Calculated properties

With PW6B95-D3(BJ)//ωB97X-D3(BJ), we obtain for the gas-phase reaction HfCpCl3 + Si(CH3)(OSiH3)3 → Hf(CH3)Cl3 + Si(OSiH3)3(cyclo[CHCHCHCHCH]) (second reactant: a molecular model of a methyl; surface modeled: a low-k organosilicate) (remark: not checked against measurements; another of the model's groups binds in the highest saddle, which may lie too low; part of the path wasn't followed, so the barrier may be higher) a ΔH‡(298 K) relative to separated reactants on the singlet surface of 214.4 kJ mol⁻¹.
Calculations on an O atom (bonded to 3 In and 1 Ga; 2.97 Å from the defect) at interstitial H (charge -1; as a hydroxyl; nearest metals Ga at 2.4 Å, Ga at 2.5 Å, In at 2.7 Å, Ga at 2.8 Å and In at 3.0 Å) in amorphous indium gallium oxide with an atomic In:Ga ratio of 3:1 with r2SCAN (remark: not checked against measurements; a learned potential made the glass; it may ionize in a larger cell; metals trap two of the electrons, and in HSE06 such forms are almost never as stable as charge +1; includes a lasting rearrangement of the glass; without the cell's charged background, about 0.2 eV higher per unit of positive charge; with the core hole its sign may differ) yield an initial-state O 1s core-level binding energy shift relative to the O average in the defect-free film of 0.29 eV and an O 1s BE shift (initial state only, same atom, defective minus pristine) of -0.33 eV.
With rev-vdW-DF2, we obtain for the decomposition of CH3CH* to CH3C* and H* on the Sc/Si-terminated (010) surface of ScSi indexed with c < a < b a TS C···H distance (bond cleavage) of 1.60 Å, a magnitude of the imaginary frequency at the transition state in the rigid-slab approximation of 1040 1/cm, a net atomic Bader charges summed over the adsorbate in the transition state of -1.85 e and a zero-point energy contribution to the forward activation barrier of -0.13 eV.
With rev-vdW-DF2, we obtain for CCHCHC(C)CHC adsorbed on Rh(111) (remark: this method missed its lab check) a formation energy w.r.t. CH4(g) + H2(g) of 7.35 eV.
Calculations on H at an interstitial site next to antisite Si on the C sublattice in 4H-carborundum (4H polytype, charge -1, Cs symmetry, local vibrational mode: the 3rd highest of 3) with RPBE at r2SCAN's lattice yield a harmonic frequency of 1300 1/cm.
With HSE06 on r2SCAN geometries, we obtain for an In atom (bonded to 5 O; 3.65 Å from the defect) at an O vacancy (charge +2; the missing O was bonded to 1 In and 2 Ga; nearest metals In at 2.1 Å, Ga at 2.2 Å, Ga at 2.3 Å, Ga at 2.7 Å and Ga at 3.2 Å) in amorphous In-Ga oxide (In:Ga = 1:1) (remark: such values missed their lab check, which had only other elements; a learned potential made the glass; includes a lasting rearrangement of the glass) a C_Q (e²qQ/h) of ¹¹⁵In of 153 MHz.
Calculations on Fe-doped monoclinic Hf0.5Zr0.5O2 (P21/c) with Fe on 6.25% of cation sites and charge-compensating vacancies on 1.56% of O sites (zero pressure, one Hf15Zr15Fe2O63 SQS) with HSE06 on r2SCAN+rVV10 geometries (remark: not checked against measurements) yield a highest occupied state relative to that of the ferroelectric Pca2_1 phase (anion alignment) of -0.05 eV and an anion-aligned conduction band edge, with the polar Pca21 phase's conduction band edge as zero of 0.00 eV.
With HSE06 on r2SCAN geometries, we obtain for an In atom (bonded to 6 O; 3.84 Å from the defect) at interstitial H (charge +1; as a hydroxyl; nearest metals In at 2.9 Å, In at 2.9 Å, In at 2.9 Å, In at 3.1 Å and In at 3.1 Å) in amorphous In2O3 (remark: such values missed their lab check, which had only other elements; a learned potential made the glass) a C_Q (e²qQ/h) of ¹¹⁵In of 221 MHz.
Calculations on wurtzite Ga0.870Sc0.130N, 180° domain wall, (10-10) wall plane (IDB* boundary (zigzag), random-alloy model with 216 sites, one configuration only) with PBEsol on r2SCAN+rVV10 geometries (remark: not checked against measurements) yield a domain-wall energy of 253 mJ/m² and a mean domain-wall motion barrier (rigid planar wall, one step) of 472 mJ/m².
Calculations on Ru on C's site in Ta2C in P-3m1 with r2SCAN (remark: not checked against measurements) yield an E_sol(Ru), μ_Ru = E_bulk(Ru), μC = E(diamond) of 7.21 eV.
Calculations on the band of the Si-N stretch of NH bonded to Hf and Si (mixed with the motion of the slab's own bonds; one mode per cell) at the reacting site after the step N-H* + HfCp(NMe2)3 → N-Hf(C5H5)(NMe2)2* + HNMe2 on β-phase Si3N4 (0001) surface with areal densities of 6.0 NH2/nm² and 6.0 NH/nm² (cell covering 1.5 square nanometres) with PBEsol (remark: the product may have lower forms) yield an average length of the bonds undergoing the stretching vibration of 1.736 Å.
With r2SCAN with a full core hole, we obtain for an O atom (neighbours Ga at 1.84 Å (which has 4 O), Ga at 1.89 Å (4 O), Ga at 2.01 Å (6 O)) in amorphous Ga2O3 (quenched, defect-free, sample ID 3, 1 eV broadening applied, energy calibrant: measured ZnO peak) (remark: such values missed their lab check; a learned potential made the glass) a photon energy at which the O K-edge absorption cross section first reaches 0.25 Mb of 532.73 eV, a centroid energy of the O K-edge absorption spectrum between 528 and 548 eV of 538.90 eV, an O K-edge XANES peak energy (peak 1 of 4) of 534.8 eV, an energy of the 2nd of 4 peaks in the O K-edge XANES of 536.9 eV, an energy position of peak 3 of 4 in the O K-edge absorption spectrum of 538.7 eV and a position of the 4th of 4 absorption peaks at the O K edge of 545.2 eV.
With optB88-vdW//rev-vdW-DF2, we obtain for the reaction MoH2Cp2* → MoH2(cyclo[CCHCHCHCH])(Cp)* + H* on Mo(110) precovered with 4.6 H per nm² (1.75 nm² of surface per periodic cell) (remark: the same calculation in rev-vdW-DF2 missed its lab check on clean surfaces' barriers) a reaction barrier measured from the adsorbed reactant of 1.02 eV and an energy of the activated complex relative to the reactant in the gas phase of -3.28 eV.
Calculations on a free-standing (-111) film of 6 cation layers cut from monoclinic (P21/c) HfO2 (bare, doped with 2 Dy for Hf and 1 O vacancy per 44 Å² cell, dopants in the middle layers) with PBEsol on r2SCAN+rVV10 geometries (remark: not checked against measurements) yield a solution energy (taking up bixbyite Dy2O3 and giving off monoclinic HfO2) of 0.747 eV per Dy and a magnitude of the doping-induced change in the vacuum-level step of 0.46 eV.
With r2SCAN+rVV10, we obtain for the TiBr4 adsorption complex on an isolated two-dimensional MoS2 single layer (non-dissociative adsorption, θ = 0.72 nm⁻²) a slab deformation energy of 0.00 eV, an E(adsorbate in adsorbed geometry) − E(relaxed free adsorbate) of 0.00 eV, an interaction energy of the deformed adsorbate and surface of -0.47 eV, a nonlocal correlation contribution to the adsorption energy (dispersion) of -0.37 eV, a ΔZPE_ads of 0.01 eV and a top harmonic vibrational wavenumber of the adsorbate of 394 1/cm.
Calculations on ZrCp(NMe2)3 adsorbed on hydroxylated monoclinic ZrO2(-111), with 4.5 bridging OH per nm² (coverage 0.75 per nm², intact) with HSE06-D3//r2SCAN+rVV10 (remark: not checked against measurements) yield an E_ads (negative for stable adsorption) of -1.81 eV.